Computed values

reaction Mo(N(CH3)2)4(NH)* → Mo(N(CH3)2)3(NH)* + N(CH3)2* on Mo/N-terminated β-Mo2N(001) | harmonic transition-state theory on optB88-vdW//rev-vdW-DF2 (remark: the same calculation in rev-vdW-DF2 missed its lab check on barriers) | log10 of the forward rate constant in s⁻¹ (200 °C): 10.0 | log10 of the forward rate constant in s⁻¹ (300 °C): 10.6 | log10 of the forward rate constant in s⁻¹ (400 °C): 11.0 | log10 of the backward rate constant in s⁻¹ (300 °C, per site at unit coverages): 0.3
HfCl4 adsorbed on Si-terminated HfSi(210) (axes b < c < a) | rev-vdW-DF2 | shortest bond from adsorbate Hf to surface Si: 2.66 Å | shortest bond from adsorbate Hf to surface Hf: 3.29 Å | shortest bond from adsorbate Cl to surface Hf: 2.52 Å | longest Hf-Cl bond length within the adsorbate: 2.54 Å
amorphous multicomponent oxide with In, Ga and Zn cations in a mole ratio of 3:1:2, Ga atom (bonded to 4 O; 3.25 Å from the defect) at an O vacancy (charge 0; the missing O was bonded to 2 In and 2 Zn; nearest metals Zn at 1.7 Å, In at 2.0 Å, Zn at 2.3 Å, In at 2.5 Å and In at 3.2 Å) | r2SCAN meta-GGA (remark: such values missed their lab check; a learned potential made the glass; it may ionize in a larger cell) | quadrupole coupling C_Q of ⁷¹Ga: 18.3 MHz | field-gradient asymmetry η: 0.68
zinc-blende Si0.5Ge0.5, C in an interstitial position, an ordered alloy, charge +1, spin 1/2, about C2v symmetry, nucleus: Ge with 4 Si at 2.38 to 2.40 Å, 3.33 Å from the atom with the most spin, mean of 4 alike | r²SCAN on HSE06 geometries (remark: sensitive to the k-mesh; rough, as it's sensitive to the k-mesh; the isotropic part lacks core polarization) | isotropic ⁷³Ge hyperfine coupling a: -11.8 MHz | axial ⁷³Ge hyperfine coupling b (A∥ = a + 2b): -2.39 MHz
Si (Fd-3m, no. 227), constant hydrostatic P = 4 GPa, tension ∥ [111], other σ_ij relaxed, σ and ε referenced to the state under P alone | DFT (PBEsol) (remark: not checked against measurements) | ideal tensile strength (first peak of the true stress): 24.4 GPa | engineering tensile strain at the peak stress: 20 %
interstitial carbon at an asymmetric 70° grain boundary in hexagonal close-packed ruthenium, boundary planes (10 -6 -4 1)/(8 -6 -2 -9), site no. 49 of 94 in order of increasing energy from a machine-learning potential, 0.99 solutes per nm² | r²SCAN + Landauer transport (remark: this method missed its lab check on pure metals' clean boundaries) | specific resistance added to the clean boundary's: 0.041 fΩ m² | specific resistance: 0.800 fΩ m² | mean electron reflection probability (incident from the (10 -6 -4 1) grain): 53.0 % | mean electron reflection probability (incident from the (8 -6 -2 -9) grain): 58.6 % | Landauer conductance per area: 0.6972 ×10¹⁵ S/m²
Si vacancy near the interface of coherently strained Si0.75Ge0.25 on a Si(001) substrate, d = 2.0 Å into Si from interface 1, 4 bonded Si neighbours | HSE06 hybrid DFT (remark: one site in one model; this method missed its lab check) | isotropic Si-29 hyperfine coupling of the atom with the most spin (charge state +1): -255.1 MHz
a 2-atom Ta cluster on monolayer WSe2, unreacted with the surface | HSE06+D3(BJ)//r²SCAN+rVV10 (remark: the same calculation in r2SCAN+rVV10 missed its lab check; rests on an intact structure that is metastable against reacting with the surface; the heaped form may be barely stable, or a saddle; the flat form isn't level) | energy of the heaped or upright form less the flat-lying form: 1.23 eV
clean (010) face of orthorhombic NiSi (Pnma, shortest axis b), Cl atom (bonded to Si of the surface) of reacted PCl3 (split into Cl2P (on Ni and Si) and Cl (on Si)), adsorbed at a surface density of 0.89 × 10¹⁴ per cm² | r²SCAN on r²SCAN+rVV10 geometries (remark: the thin slab distorts; the surface is metastable, as it has a lower form; other products may be lower) | Bader charge of Cl (ground state): -0.76 e | Bader charge of Cl (with the core hole, counting its charge): -0.08 e | adsorbate's gain of Bader electrons with the core hole (which overstates the charge transfer): 0.40
Rh2B (Pnma), r2SCAN structure, axes b < a < c | r²SCAN + Boltzmann transport with a constant relaxation time (remark: this method missed its lab check on Hall coefficients for a constant mean free path; a component's sign depends on the scattering that is assumed) | ordinary weak-field Hall coefficient at 295 K (negative if electron-like) (field along a): -0.684 ×10⁻¹⁰ m³/C | ordinary weak-field Hall coefficient at 295 K (negative if electron-like) (field along b): -2.36 ×10⁻¹⁰ m³/C | ordinary weak-field Hall coefficient at 295 K (negative if electron-like) (field along c): 2.08 ×10⁻¹⁰ m³/C | ordinary weak-field Hall coefficient at 295 K (negative if electron-like) (averaged over directions): -0.321 ×10⁻¹⁰ m³/C
TiN(111), with a full layer of O in the places of the next N, and H on one O in three, N atom (in C6H20N3Sn, which has no bond to the surface; bonded to H, 2 C and Sn; donating an H bond to O; one of 2 alike) of reacted Sn(NMe2)4 (split into C6H20N3Sn (with H2 from the slab, with no bond to the surface) and C2H7N (with H from the slab, with no bond to the surface)), coverage 1.08 per nm² | r²SCAN on r²SCAN+rVV10 geometries (remark: an idealized termination; other products may be lower) | Bader charge of N (ground state): -1.20 e | range of the initial-state N 1s shifts over the like atoms (highest less lowest): 0.15 eV
InGaZnO4 in the amorphous phase, Zn atom (bonded to 3 O and 1 H; to 4 O without the defect; 1.75 Å from the defect) at an O vacancy holding one H (charge +1; as H on metal; the missing O was bonded to 2 Ga and 1 Zn; nearest metals Ga at 1.8 Å, Zn at 1.8 Å, Ga at 2.9 Å, Zn at 3.8 Å and Ga at 3.9 Å) | r2SCAN meta-GGA (remark: not checked against measurements; a learned potential made the glass; without the cell's charged background, about 0.2 eV higher per unit of positive charge; with the core hole its sign may differ) | initial-state Zn 1s binding-energy shift (relative to its element's mean in the defect-free film): 0.93 eV | initial-state Zn 1s binding-energy shift (relative to the same atom without the defect): 0.58 eV
alpha-quartz SiO2 (P3221), interstitial N, net spin 1 μB at charge -2 and 0 μB at charge -3, in a metastable form at charge -2 | HISS (remark: one charge is never the lowest (negative U); an unsure charge correction; one vibration describes it poorly; such barriers missed their lab check, and real ones can be far lower) | classical capture barrier from the configuration-coordinate curves (electron capture at charge -2): 0.00 eV | Marcus capture barrier (electron capture at charge -2): 0.01 eV | Marcus capture barrier (hole capture at charge -3): 1.72 eV
surface reaction CH3N(CH2)CH3_ads → N(CH3)2_ads + CH2_ads at the Al-terminated (001) surface of θ-CuAl2 | harmonic transition-state theory on rev-vdW-DF2 (remark: this method missed its lab check on barriers) | log10 of the forward rate constant in s⁻¹ (200 °C): 3.7 | log10 of the forward rate constant in s⁻¹ (300 °C): 5.5 | log10 of the forward rate constant in s⁻¹ (400 °C): 6.8 | log10 of the backward rate constant in s⁻¹ (300 °C, per site at unit coverages): -3.8
Cp-covered Al/Rh-terminated RhAl(110), A = 1.01 nm² | rev-vdW-DF2 (remark: not checked against measurements; at best metastable in rev-vdW-DF2; a forced packing, past saturation; lies above a mixture of thinner and denser layers in rev-vdW-DF2) | mean formation energy per adsorbate (4.9 per nm², against CH4(g) and H2(g)): 6.01 eV
gas-phase ion-pair formation e⁻ + GaH2(OSiMe3) → GaH2⁺ + OSiMe3⁻ + e⁻ | ωB97M-V//ωB97X-D3(BJ) (remark: not checked against measurements) | thermochemical threshold energy at 0 K: 8.79 eV